Computed values

Crystal; Symmetry; System; Functional; Result
Ag5 Se4(001) surface; I4/m; 8.6 Å film; r²SCAN; electron work function 5.5 eV
Bi1 I6 In1 Rb2; R3; -; MACE-MPA-0 (machine-learned potential); B0 12 GPa